HSE06 with spin–orbit coupling predicts that holes in YRh<sub>3</sub>C (Pm-3m, cubic) has a Seebeck coefficient at 300 K and a carrier concentration of 1e+18 cm⁻³ of -10 μV/K, a Seebeck coefficient at 300 K and a carrier concentration of 1e+19 cm⁻³ of -10 μV/K, a Seebeck coefficient at 300 K and a carrier concentration of 1e+20 cm⁻³ of -9 μV/K and a Seebeck coefficient at 300 K and a carrier concentration of 1e+21 cm⁻³ of 22 μV/K. r2SCAN meta-GGA predicts that LiRhIn<sub>2</sub> (Fm-3m, cubic) has a dimensionless electron–phonon coupling (EPC) strength λ of 0.37, a relative contribution of the three lowest phonon branches to λ of 53 %, a T<sub>c</sub> of 0.12 K, a superconducting critical temperature T<sub>c</sub> (anisotropic calculation) of 0.14 K, a McMillan T<sub>c</sub> of 0.14 K and an Allen-Dynes superconducting critical temperature of 0.14 K. r2SCAN with spin–orbit coupling predicts that holes in CaMoO<sub>4</sub> (C2/m, monoclinic) (remark: The holes are so heavy that they may hop rather than move in bands, which the calculation assumes) has a peak relaxation-time-normalized power factor at 300 K of 3.0 ×10¹⁰ W/(m K² s), a peak relaxation-time-normalized power factor at 600 K of 5.6 ×10¹⁰ W/(m K² s) and a peak relaxation-time-normalized power factor at 900 K of 6.4 ×10¹⁰ W/(m K² s). r2SCAN meta-GGA predicts that Cu<sub>8</sub>O<sub>7</sub> (Cm, monoclinic) (at 300 kelvin) has a cutoff frequency for 50% of the phonon heat transport of 56 cm-1 and a cutoff frequency for 90% of the phonon heat transport of 123 cm-1. r2SCAN+U predicts that Co(SO4)F (P-1) has a F<sub>vib</sub>(50 K) of 87 meV per atom, a F<sub>vib</sub>(100 K) of 85 meV per atom, a F<sub>vib</sub>(200 K) of 77 meV per atom, a F<sub>vib</sub>(298 K) of 62 meV per atom, a F<sub>vib</sub>(600 K) of -15 meV per atom and a F<sub>vib</sub>(1000 K) of -170 meV per atom. r2SCAN with spin–orbit coupling gives holes in AgCuIn<sub>2</sub>Te<sub>4</sub> (I-42m, tetragonal) (remark: The undoped crystal's own electrons and holes change the coefficient by 10 μV/K or more up to 10¹⁸ per cm³ at 300 K, up to 10¹⁹ at 600 K and up to 10²⁰ at 900 K, and the second set's often at heavier doping and lower temperature too. Those values, of which some even have their sign reversed, hang on the gap, and on giving electrons and holes the same relaxation time. r2SCAN usually makes a gap too narrow. HSE06 gives these bands a gap of 0.52 eV) a Seebeck coefficient at 300 K and a carrier concentration of 1e+18 cm⁻³ of 200 μV/K, a Seebeck coefficient at 300 K and a carrier concentration of 1e+19 cm⁻³ of 240 μV/K, a Seebeck coefficient at 300 K and a carrier concentration of 1e+20 cm⁻³ of 95 μV/K and a Seebeck coefficient at 300 K and a carrier concentration of 1e+21 cm⁻³ of 31 μV/K. r2SCAN+rVV10 predicts that Ca<sub>4</sub>SbNTe (Cmcm, orthorhombic) (at 600 kelvin) has a κ<sub>L</sub>,a of 2.4 W/(m K), a κ<sub>L</sub> along b of 1.3 W/(m K) and a c-axis phonon thermal conductivity k<sub>ph</sub> of 2.4 W/(m K). r2SCAN with spin–orbit coupling gives holes in Mg3In2F8 (C2/m) a peak relaxation-time-normalized power factor at 300 K of 7.8 ×10¹⁰ W/(m K² s), a peak relaxation-time-normalized power factor at 600 K of 17 ×10¹⁰ W/(m K² s) and a peak relaxation-time-normalized power factor at 900 K of 24 ×10¹⁰ W/(m K² s).